Simulation summary

[LAK on r2SCAN geometries] amorphous In-Ga-Zn oxide (In:Ga:Zn = 4:1:1), hydroxyl's H at interstitial H (charge -1; with two electrons trapped on metals) (remark: such values missed their lab check, which had only other elements; a learned potential made the glass; some sites may ionize in a larger cell; some sites aren't minima in HSE06; some sites include a lasting rearrangement of the glass; most sites are probably less stable than at charge +1): size of the quadrupole coupling C_Q of ²H (mean over the 4 sites where its O is bonded to 3 In) = 0.248 MHz, unsigned quadrupolar coupling C_Q of the ²H nucleus, average of the 3 sites where its oxygen atom has bonds to 1 In and 1 Ga = 0.262 MHz
[r²SCAN] amorphous In-Ga-Zn oxide (In:Ga:Zn = 5:1:3), hydroxyl's H at an O vacancy holding two H (charge +2) (remark: such values missed their lab check, which had only other elements; a learned potential made the glass; some sites include a lasting rearrangement of the glass): absolute ²H quadrupole coupling constant C_Q, averaged over 4 sites = 0.232 MHz, minimum magnitude of the ²H quadrupolar coupling constant C_Q over 4 sites = 0.196 MHz, largest absolute ²H quadrupole coupling constant C_Q among 4 sites = 0.276 MHz, 1σ spread in the magnitude of C_Q(²H) across 4 sites = 0.035 MHz
[LAK on r2SCAN geometries] amorphous In-Ga-Zn oxide (In:Ga:Zn = 2:1:2), H on metal at an O vacancy holding one H (charge -1; with two electrons trapped on metals) (remark: such values missed their lab check, which had only other elements; a learned potential made the glass; most sites may ionize in a larger cell; some sites aren't minima in HSE06; some sites include a lasting rearrangement of the glass; most sites are probably less stable than at charge +1): absolute ²H quadrupole coupling constant C_Q, averaged over 10 sites = 0.064 MHz, minimum magnitude of the ²H quadrupolar coupling constant C_Q over 10 sites = 0.031 MHz, largest absolute ²H quadrupole coupling constant C_Q among 10 sites = 0.094 MHz, 1σ spread in the magnitude of C_Q(²H) across 10 sites = 0.019 MHz
[LAK on r2SCAN geometries] a-InGaZnO4 (low density, 4.75 g/cc), H on metal at an O vacancy holding one H (charge -1; with two electrons trapped on metals) (remark: such values missed their lab check, which had only other elements; a learned potential made the glass; some sites may ionize in a larger cell; some sites aren't minima in HSE06; some sites include a lasting rearrangement of the glass; most sites are probably less stable than at charge +1): absolute ²H quadrupole coupling constant C_Q, averaged over 24 sites = 0.074 MHz, minimum magnitude of the ²H quadrupolar coupling constant C_Q over 24 sites = 0.047 MHz, largest absolute ²H quadrupole coupling constant C_Q among 24 sites = 0.102 MHz, 1σ spread in the magnitude of C_Q(²H) across 24 sites = 0.014 MHz, size of the quadrupole coupling C_Q of ²H (mean over the 5 sites where it's bonded to 1 Ga) = 0.078 MHz, size of the quadrupole coupling C_Q of ²H (mean over the 6 sites where it's bonded to 1 Ga and 1 Zn) = 0.080 MHz
[LAK on r2SCAN geometries] amorphous InZnO_x (In/Zn = 1/3), H on metal at interstitial H (charge -1) (remark: such values missed their lab check, which had only other elements; a learned potential made the glass; some sites include a lasting rearrangement of the glass; most sites probably have a lower form): absolute ²H quadrupole coupling constant C_Q, averaged over 16 sites = 0.053 MHz, minimum magnitude of the ²H quadrupolar coupling constant C_Q over 16 sites = 0.027 MHz, largest absolute ²H quadrupole coupling constant C_Q among 16 sites = 0.076 MHz, 1σ spread in the magnitude of C_Q(²H) across 16 sites = 0.013 MHz
[LAK on r2SCAN geometries] amorphous multicomponent oxide with In, Ga and Zn cations in a mole ratio of 3:1:1, H on metal at an O vacancy holding two H (charge 0) (remark: such values missed their lab check, which had only other elements; a learned potential made the glass): absolute ²H quadrupole coupling constant C_Q, averaged over 8 sites = 0.069 MHz, minimum magnitude of the ²H quadrupolar coupling constant C_Q over 8 sites = 0.060 MHz, largest absolute ²H quadrupole coupling constant C_Q among 8 sites = 0.079 MHz, 1σ spread in the magnitude of C_Q(²H) across 8 sites = 0.008 MHz
[HSE06 on r2SCAN geometries] amorphous In-Zn oxide (In:Zn = 2:1), H on metal at an O vacancy holding one H (charge -1; with two electrons trapped on metals) (remark: such values missed their lab check, which had only other elements; a learned potential made the glass; most sites may ionize in a larger cell; some sites aren't minima in HSE06; most sites include a lasting rearrangement of the glass; most sites are probably less stable than at charge +1): absolute ²H quadrupole coupling constant C_Q, averaged over 4 sites = 0.058 MHz, minimum magnitude of the ²H quadrupolar coupling constant C_Q over 4 sites = 0.054 MHz, largest absolute ²H quadrupole coupling constant C_Q among 4 sites = 0.063 MHz, 1σ spread in the magnitude of C_Q(²H) across 4 sites = 0.004 MHz
[HSE06 on r2SCAN geometries] amorphous InGaO_x (In/Ga = 3/1), H on metal at an O vacancy holding two H (charge +2) (remark: such values missed their lab check, which had only other elements; a learned potential made the glass; some sites include a lasting rearrangement of the glass): absolute ²H quadrupole coupling constant C_Q, averaged over 4 sites = 0.075 MHz, minimum magnitude of the ²H quadrupolar coupling constant C_Q over 4 sites = 0.043 MHz, largest absolute ²H quadrupole coupling constant C_Q among 4 sites = 0.101 MHz, 1σ spread in the magnitude of C_Q(²H) across 4 sites = 0.025 MHz
[HSE06 on r2SCAN geometries] amorphous InZnO_x (In/Zn = 1/5), H on metal at an O vacancy holding one H (charge -1; with two electrons trapped on metals) (remark: such values missed their lab check, which had only other elements; a learned potential made the glass; most sites may ionize in a larger cell; most sites are probably less stable than at charge +1): absolute ²H quadrupole coupling constant C_Q, averaged over 5 sites = 0.058 MHz, minimum magnitude of the ²H quadrupolar coupling constant C_Q over 5 sites = 0.038 MHz, largest absolute ²H quadrupole coupling constant C_Q among 5 sites = 0.071 MHz, 1σ spread in the magnitude of C_Q(²H) across 5 sites = 0.013 MHz
[LAK on r2SCAN geometries] In2O3 in the amorphous phase, H on metal at an O vacancy holding one H (charge +1) (remark: such values missed their lab check, which had only other elements; a learned potential made the glass; some sites include a lasting rearrangement of the glass): absolute ²H quadrupole coupling constant C_Q, averaged over 12 sites = 0.047 MHz, minimum magnitude of the ²H quadrupolar coupling constant C_Q over 12 sites = 0.028 MHz, largest absolute ²H quadrupole coupling constant C_Q among 12 sites = 0.068 MHz, 1σ spread in the magnitude of C_Q(²H) across 12 sites = 0.011 MHz
[HSE06 on r2SCAN geometries] amorphous In-Zn oxide (In:Zn = 1:1), hydroxyl's H at interstitial H (charge -1; with two electrons trapped on metals) (remark: such values missed their lab check, which had only other elements; a learned potential made the glass; most sites may ionize in a larger cell; some sites aren't minima in HSE06; most sites include a lasting rearrangement of the glass; most sites are probably less stable than at charge +1): absolute ²H quadrupole coupling constant C_Q, averaged over 16 sites = 0.228 MHz, minimum magnitude of the ²H quadrupolar coupling constant C_Q over 16 sites = 0.130 MHz, largest absolute ²H quadrupole coupling constant C_Q among 16 sites = 0.294 MHz, 1σ spread in the magnitude of C_Q(²H) across 16 sites = 0.059 MHz, unsigned quadrupolar coupling C_Q of the ²H nucleus, average of the 6 sites where its oxygen atom has bonds to 2 In and 1 Zn = 0.220 MHz, size of the quadrupole coupling C_Q of ²H (mean over the 5 sites where its O is bonded to 3 In) = 0.255 MHz
[HSE06 on r2SCAN geometries] amorphous multicomponent oxide with In, Ga and Zn cations in a mole ratio of 2:1:1, hydroxyl's H at interstitial H (charge -1; with two electrons trapped on metals) (remark: such values missed their lab check, which had only other elements; a learned potential made the glass; most sites may ionize in a larger cell; some sites aren't minima in HSE06; most sites include a lasting rearrangement of the glass; most sites are probably less stable than at charge +1): unsigned quadrupolar coupling C_Q of the ²H nucleus, average of the 4 sites where its oxygen atom has bonds to 1 In and 1 Ga = 0.219 MHz, size of the quadrupole coupling C_Q of ²H (mean over the 3 sites where its O is bonded to 1 In, 1 Ga and 1 Zn) = 0.265 MHz, unsigned quadrupolar coupling C_Q of the ²H nucleus, average of the 3 sites where its oxygen atom has bonds to 1 In and 2 Zn = 0.193 MHz
[HSE06 on r2SCAN geometries] amorphous multicomponent oxide with In, Ga and Zn cations in a mole ratio of 1:3:2, hydroxyl's H at interstitial H (charge +1) (remark: such values missed their lab check, which had only other elements; a learned potential made the glass): unsigned quadrupolar coupling C_Q of the ²H nucleus, average of the 3 sites where its oxygen atom has bonds to 1 In and 2 Zn = 0.256 MHz
[r²SCAN] amorphous multicomponent oxide with In, Ga and Zn cations in a mole ratio of 3:2:1, H on metal at an O vacancy holding two H (charge 0) (remark: such values missed their lab check, which had only other elements; a learned potential made the glass): absolute ²H quadrupole coupling constant C_Q, averaged over 4 sites = 0.065 MHz, minimum magnitude of the ²H quadrupolar coupling constant C_Q over 4 sites = 0.057 MHz, largest absolute ²H quadrupole coupling constant C_Q among 4 sites = 0.078 MHz, 1σ spread in the magnitude of C_Q(²H) across 4 sites = 0.009 MHz
[HSE06 on r2SCAN geometries] amorphous multicomponent oxide with In, Ga and Zn cations in a mole ratio of 1:1:2, H on metal at an O vacancy holding two H (charge +2) (remark: such values missed their lab check, which had only other elements; a learned potential made the glass; some sites include a lasting rearrangement of the glass): absolute ²H quadrupole coupling constant C_Q, averaged over 5 sites = 0.049 MHz, minimum magnitude of the ²H quadrupolar coupling constant C_Q over 5 sites = 0.034 MHz, largest absolute ²H quadrupole coupling constant C_Q among 5 sites = 0.066 MHz, 1σ spread in the magnitude of C_Q(²H) across 5 sites = 0.012 MHz
[r²SCAN] amorphous InZnO_x (In/Zn = 1/2), H on metal at interstitial H (charge -1) (remark: such values missed their lab check, which had only other elements; a learned potential made the glass; some sites may ionize in a larger cell; some sites aren't minima in HSE06; some sites include a lasting rearrangement of the glass; most sites probably have a lower form): absolute ²H quadrupole coupling constant C_Q, averaged over 8 sites = 0.056 MHz, minimum magnitude of the ²H quadrupolar coupling constant C_Q over 8 sites = 0.031 MHz, largest absolute ²H quadrupole coupling constant C_Q among 8 sites = 0.079 MHz, 1σ spread in the magnitude of C_Q(²H) across 8 sites = 0.015 MHz
[LAK on r2SCAN geometries] amorphous multicomponent oxide with In, Ga and Zn cations in a mole ratio of 1:3:6, H on metal at an O vacancy holding two H (charge +2) (remark: such values missed their lab check, which had only other elements; a learned potential made the glass; some sites aren't minima in HSE06; some sites include a lasting rearrangement of the glass): absolute ²H quadrupole coupling constant C_Q, averaged over 4 sites = 0.066 MHz, minimum magnitude of the ²H quadrupolar coupling constant C_Q over 4 sites = 0.039 MHz, largest absolute ²H quadrupole coupling constant C_Q among 4 sites = 0.082 MHz, 1σ spread in the magnitude of C_Q(²H) across 4 sites = 0.019 MHz
[LAK on r2SCAN geometries] amorphous In-Ga oxide (In:Ga = 1:1), H on metal at an O vacancy holding two H (charge +2) (remark: such values missed their lab check, which had only other elements; a learned potential made the glass; some sites aren't minima in HSE06): absolute ²H quadrupole coupling constant C_Q, averaged over 4 sites = 0.078 MHz, minimum magnitude of the ²H quadrupolar coupling constant C_Q over 4 sites = 0.062 MHz, largest absolute ²H quadrupole coupling constant C_Q among 4 sites = 0.086 MHz, 1σ spread in the magnitude of C_Q(²H) across 4 sites = 0.011 MHz
[r²SCAN] Ga2O3 in the amorphous phase, H on metal at an O vacancy holding one H (charge -1; with two electrons trapped on metals) (remark: such values missed their lab check, which had only other elements; a learned potential made the glass; some sites include a lasting rearrangement of the glass; most sites are probably less stable than at charge +1): absolute ²H quadrupole coupling constant C_Q, averaged over 12 sites = 0.077 MHz, minimum magnitude of the ²H quadrupolar coupling constant C_Q over 12 sites = 0.057 MHz, largest absolute ²H quadrupole coupling constant C_Q among 12 sites = 0.101 MHz, 1σ spread in the magnitude of C_Q(²H) across 12 sites = 0.013 MHz, size of the quadrupole coupling C_Q of ²H (mean over the 4 sites where it's bonded to 1 Ga) = 0.081 MHz, size of the quadrupole coupling C_Q of ²H (mean over the 8 sites where it's bonded to 2 Ga) = 0.076 MHz
[r²SCAN] amorphous GaZnO_x (Ga/Zn = 1/1), H on metal at an O vacancy holding one H (charge +1) (remark: such values missed their lab check, which had only other elements; a learned potential made the glass; some sites include a lasting rearrangement of the glass): absolute ²H quadrupole coupling constant C_Q, averaged over 6 sites = 0.068 MHz, minimum magnitude of the ²H quadrupolar coupling constant C_Q over 6 sites = 0.053 MHz, largest absolute ²H quadrupole coupling constant C_Q among 6 sites = 0.106 MHz, 1σ spread in the magnitude of C_Q(²H) across 6 sites = 0.019 MHz
[LAK on r2SCAN geometries] amorphous In-Ga-Zn oxide (In:Ga:Zn = 5:1:6), H on metal at an O vacancy holding one H (charge +1) (remark: such values missed their lab check, which had only other elements; a learned potential made the glass; some sites include a lasting rearrangement of the glass): absolute ²H quadrupole coupling constant C_Q, averaged over 12 sites = 0.056 MHz, minimum magnitude of the ²H quadrupolar coupling constant C_Q over 12 sites = 0.036 MHz, largest absolute ²H quadrupole coupling constant C_Q among 12 sites = 0.083 MHz, 1σ spread in the magnitude of C_Q(²H) across 12 sites = 0.014 MHz
[r²SCAN] amorphous multicomponent oxide with In, Ga and Zn cations in a mole ratio of 10:1:1, H on metal at an O vacancy holding two H (charge +2) (remark: such values missed their lab check, which had only other elements; a learned potential made the glass): absolute ²H quadrupole coupling constant C_Q, averaged over 4 sites = 0.043 MHz, minimum magnitude of the ²H quadrupolar coupling constant C_Q over 4 sites = 0.021 MHz, largest absolute ²H quadrupole coupling constant C_Q among 4 sites = 0.067 MHz, 1σ spread in the magnitude of C_Q(²H) across 4 sites = 0.020 MHz
[r²SCAN] amorphous multicomponent oxide with In, Ga and Zn cations in a mole ratio of 1:1:4, H on metal at an O vacancy holding two H (charge +2) (remark: such values missed their lab check, which had only other elements; a learned potential made the glass): absolute ²H quadrupole coupling constant C_Q, averaged over 4 sites = 0.049 MHz, minimum magnitude of the ²H quadrupolar coupling constant C_Q over 4 sites = 0.040 MHz, largest absolute ²H quadrupole coupling constant C_Q among 4 sites = 0.060 MHz, 1σ spread in the magnitude of C_Q(²H) across 4 sites = 0.008 MHz
[LAK on r2SCAN geometries] amorphous In-Ga-Zn oxide (In:Ga:Zn = 1:4:1), hydroxyl's H at interstitial H (charge +1) (remark: such values missed their lab check, which had only other elements; a learned potential made the glass; some sites include a lasting rearrangement of the glass): absolute ²H quadrupole coupling constant C_Q, averaged over 8 sites = 0.249 MHz, minimum magnitude of the ²H quadrupolar coupling constant C_Q over 8 sites = 0.146 MHz, largest absolute ²H quadrupole coupling constant C_Q among 8 sites = 0.289 MHz, 1σ spread in the magnitude of C_Q(²H) across 8 sites = 0.052 MHz
[r²SCAN] amorphous multicomponent oxide with In, Ga and Zn cations in a mole ratio of 2:3:1, H on metal at interstitial H (charge -1) (remark: such values missed their lab check, which had only other elements; a learned potential made the glass; some sites include a lasting rearrangement of the glass; most sites probably have a lower form): absolute ²H quadrupole coupling constant C_Q, averaged over 8 sites = 0.069 MHz, minimum magnitude of the ²H quadrupolar coupling constant C_Q over 8 sites = 0.031 MHz, largest absolute ²H quadrupole coupling constant C_Q among 8 sites = 0.096 MHz, 1σ spread in the magnitude of C_Q(²H) across 8 sites = 0.021 MHz
[LAK on r2SCAN geometries] amorphous InGaO_x (In/Ga = 1/5), H on metal at an O vacancy holding one H (charge -1; with two electrons trapped on metals) (remark: such values missed their lab check, which had only other elements; a learned potential made the glass; some sites include a lasting rearrangement of the glass; most sites are probably less stable than at charge +1): absolute ²H quadrupole coupling constant C_Q, averaged over 6 sites = 0.084 MHz, minimum magnitude of the ²H quadrupolar coupling constant C_Q over 6 sites = 0.075 MHz, largest absolute ²H quadrupole coupling constant C_Q among 6 sites = 0.100 MHz, 1σ spread in the magnitude of C_Q(²H) across 6 sites = 0.010 MHz
[LAK on r2SCAN geometries] amorphous multicomponent oxide with In, Ga and Zn cations in a mole ratio of 3:1:2, H on metal at interstitial H (charge -1) (remark: such values missed their lab check, which had only other elements; a learned potential made the glass; some sites aren't minima in HSE06; some sites include a lasting rearrangement of the glass; most sites probably have a lower form): absolute ²H quadrupole coupling constant C_Q, averaged over 22 sites = 0.061 MHz, minimum magnitude of the ²H quadrupolar coupling constant C_Q over 22 sites = 0.027 MHz, largest absolute ²H quadrupole coupling constant C_Q among 22 sites = 0.082 MHz, 1σ spread in the magnitude of C_Q(²H) across 22 sites = 0.013 MHz, size of the quadrupole coupling C_Q of ²H (mean over the 3 sites where it's bonded to 1 In) = 0.060 MHz, size of the quadrupole coupling C_Q of ²H (mean over the 4 sites where it's bonded to 1 In and 1 Ga) = 0.070 MHz